Simulation summary

crystal  space group  system  functional  remark  result
InSbSe3  -  neutral missing Se atom (v_Se) (next to 4 In and 2 Sb) in a sheet, 20-atom cell, from the pure elements  LDA  doubtful: it includes the strain energy of another functional's geometry  formation energy 1.64 eV
Co2B  I4/mcm  (101) surface, 6.4 Å film  PBEsol  -  WF 4.82 eV